Calculated properties

CoCrSi2 [P21], (001) surface, 4.6 Å film by GGA-PBE => average distance from each atom to its closest neighbor 2.336 Å, film thickness t from the outermost nuclear positions 3.290 Å, shortest nearest-neighbor distance 2.315 Å
ordered Ga0.6Al0.4Sb [Imm2, no. 44], (100) face, 6.5-Å-thick slab by r²SCAN => average distance from each atom to its closest neighbor 2.656 Å, film thickness t from the outermost nuclear positions 4.871 Å, shortest nearest-neighbor distance 2.640 Å